Crystal; Symmetry; System; Theory; Remark; Result
Ca2MgN2; C2/m; +0.5% biaxial strain in the (001) plane; HSE; -; "computed smallest direct gap 1.167 eV; energy relative to the unstrained cell 0.427 meV/atom; mean in-plane stress, positive in tension 0.775 GPa"
Br4ClI3Pb4; Cm, no. 8; -; DFT-LDA; -; electron effective mass 0.41 electron masses
Ge2Zn3O5; Cm; -; BEEF-vdW; -; volume 15.0 Å³ per atom
ordered MgS0.2Se0.8; I4/mmm, no. 139; +1.5% (001) biaxial strain, out-of-plane dimension fixed; GGA-PBEsol; -; "energy relative to the unstrained cell 4.238 meV/atom; mean in-plane stress, positive in tension 2.270 GPa"
MgCuInSn; P3m1; -; HSE; -; volume 22.3 Å³ per atom
BaPtTe6; P-1, no. 2; -; GGA-PBEsol; -; formation energy -0.39 eV per atom
PbB2GeO6; R-3; -; optB88-vdW; -; lowest optical phonon at the zone centre (negative if imaginary) 94.80 cm⁻¹
Hf2Rh3Y; P4/mmm, no. 123; -; PET-OMAD-S (machine-learned potential); -; bulk modulus 138 GPa
As4Bi3O16Sc; P2, no. 3; -; HISS; doubtful; hole mass (harmonic mean over directions) 0.826 m_e
Al4AsPSb2; P-4m2, no. 115; -; SevenNet-l3i5 (machine-learned potential); -; "shear modulus (Hill average) 25.98 GPa; Young's modulus (Hill average) 68.13 GPa; elastic constant C11 96.27 GPa; elastic constant C12 36.43 GPa; elastic constant C13 47.36 GPa; elastic constant C33 86.15 GPa"
MoPd4; R-3m; +0.75% biaxial strain in the (0001) plane; GGA-PBEsol; without LO-TO splitting; highest zone-center phonon 246 cm⁻¹
barium zirconium trisulfide (BaZrS3); C2/m, no. 12; -; HSE; -; formation energy -2.00 eV per atom
As2CaO8Pt; C2/m, no. 12; -; r²SCAN; doubtful: two programs disagree under PBEsol; mean distance to the nearest neighbour 1.769 Å
CaLuNi2As2; P-3m1; -; GGA-PBEsol; -; phonon-limited resistivity at 300 K 20.4 μΩ cm
Cu4NiRh2; I4/mmm, no. 139; -; SevenNet-0 (machine-learned potential); doubtful: it relaxed to a cell whose proportions differ from the given one's by over 8%; formation energy 0.22 eV per atom
CuGa2Zr; P4/mmm, no. 123; at a pressure of 1.5 GPa; r²SCAN; -; "lattice constant a 4.010 Å; lattice constant c 3.931 Å; density 7.730 g/cm³; mean distance to the nearest neighbour 2.808 Å; mean distance from the Cu site to its 12 nearest neighbours 2.817 Å"
CdMnS2; Pmm2, no. 25; -; MACE-MPA-0 (machine-learned potential); not the ground state; volume 24.1 Å³ per atom
AuCNb2; R3m, no. 160; -; GGA-PBEsol; -; elastic Debye temperature 344.5 K
As3Ba4K4P; P-43m, no. 215; -; MACE-MPA-0 (machine-learned potential); -; formation energy -0.74 eV per atom
MoCu2Au2; P-3m1; on the lattice of MoPd2Au2; EAM (force field); without LO-TO splitting; highest zone-center phonon 169 cm⁻¹
VW7; P4/mmm; -; PBEsol+DMFT; -; computed band gap 0.00 eV
NaRbSe; P4/nmm, no. 129; -; B1WC; -; computed band gap 2.93 eV
PtS6SnZr; P3m1, no. 156; -; r²SCAN; doubtful: it includes the strain energy of another functional's geometry; formation energy -0.92 eV per atom
cadmium tin diphosphide chalcopyrite; -; [110]–[001] shear strain: +1.5%; MACE-MPA-0 (machine-learned potential); -; lowest optical phonon at the zone centre (negative if imaginary) 52.41 cm⁻¹
InO2Sc; R-3m, no. 166; -; HSE; -; volume 15.2 Å³ per atom
Bi2Fe; Pnnm, no. 58; -; r²SCAN; -; "density of states within about 0.2 eV of the Fermi level 0.480 states/eV per atom; spin polarisation near the Fermi level -4.06 %; largest spin moment on one atom 2.567 μB"
MgIn2SiO6; R-3; -; HSE; -; volume 10.2 Å³ per atom
C2MgO6Rb2; R-3m, no. 166; -; GGA-PBEsol; without LO-TO splitting; highest zone-center phonon 1418 cm⁻¹
platinum digermanide (PtGe2); Fm-3m, no. 225; cell parameters taken from PtSn2; HSE; doubtful; mean Fermi velocity 8.861 10⁵ m/s
α-PbO2-type germanium(IV) oxide; Pbcn, no. 60; biaxially strained by +1.5% in the (001) plane; rigid-ion Morse (force field); -; "energy relative to the unstrained cell 5.528 meV/atom; mean in-plane stress, positive in tension 6.062 GPa"
Sb4Se4BrCl3; P3m1; -1.2% uniaxial strain along [1-100]; rVV10; without LO-TO splitting; highest zone-center phonon 209 cm⁻¹
HfSiO4; I41/amd; -2% uniaxial strain along [110]; r²SCAN; -; "energy relative to the unstrained cell 2.317 meV/atom; uniaxial stress, positive in tension -3.412 GPa"